DFT results

| compound | system | theory | lattice parameter along the a axis [Å] | unit-cell edge length b [Å] | geometric thickness (center to center of the outermost atoms) [Å] |
|---|---|---|---|---|---|
| germanium phosphide (GeP) | free-standing 2D crystal | GGA-PBE | 3.662 | 21.46 | 4.977 |